First-principles data

Ti2Zr4B3C [C2, #5], fixed Hf2Zr4B3C cell by PET-OMAD-S (machine-learned potential) => min. optical phonon freq. at Γ (imag. as negative) 147.8 cm⁻¹
Sc2InSe [R-3m, #166] by r2SCAN meta-GGA => formation enthalpy -1.15 eV/atom
Sc3Bi2 [R-3m, #166] by PET-OMat-S (machine-learned potential) => formation enthalpy -0.44 eV/atom
SrCuZn2Sn [Imm2] by r2SCAN meta-GGA => intrinsic resistivity at 300 K 21.0 μΩ-cm